First-principles data

r2SCAN+D3(BJ) gives SbAgSe2 (R-3m, rhombohedral) a V/N of 23.3 Å³ per atom.

DFT-r2SCAN gives AuCu3-type YSn3 a V/N of 25.9 Å³ per atom.

r2SCAN+SOC gives MgLaSn (I4/mmm, tetragonal) a V/N of 29.0 Å³ per atom.

DFT-PBEsol predicts that CsCNSe (Pnma, orthorhombic) has a V/N of 26.9 Å³ per atom.

DFT-r2SCAN predicts that CaNbRh2 (P4/mmm) has a V/N of 18.4 Å³ per atom.

DFT-HSE06 predicts that ZnHfN2 (P3m1, trigonal) has a V/N of 12.1 Å³ per atom.

DFT-PBEsol gives ordered Pt3Si0.25Ge0.75 (Cm, monoclinic) a V/N of 15.0 Å³ per atom.

PET-OMat-S (machine-learned potential) gives NaAuC2 (P4/mmm) a V/N of 18.9 Å³ per atom.

SevenNet-0 (machine-learned potential) predicts that Y2ScAg (P4/mmm, tetragonal) has a V/N of 27.2 Å³ per atom.

PET-OMAD-S (machine-learned potential) gives BaPt2Cu2Au (Cccm, orthorhombic) a V/N of 18.4 Å³ per atom.

PET-OMat-S (machine-learned potential) predicts that VFeCo4B8 (C2/m, monoclinic) has a V/N of 7.7 Å³ per atom.

GAM gives Sr6Ca6SnSi5 (P-6, hexagonal) a V/N of 31.7 Å³ per atom.

DFT-PBEsol predicts that MgZnTi2O6 (R3) has a V/N of 10.2 Å³ per atom.

r2SCAN+SOC predicts that Hf2WSi2 (P4/mbm) has a V/N of 16.5 Å³ per atom.

PET-MAD-S 1.6 (machine-learned potential) predicts that Ti4CdCu (Cmmm, orthorhombic) has a V/N of 16.7 Å³ per atom.

SOGGA predicts that CoIrPd6Zn8 (I4/mmm) has a V/N of 13.2 Å³ per atom.